Formula	Space group	Method	Result
chalcopyrite MgSnAs2	-	r²SCAN+rVV10	volume 27.3 Å³ per atom
strontium niobium oxide Sr3Nb2O8	#166	r²SCANh	calculated band gap 5.77 eV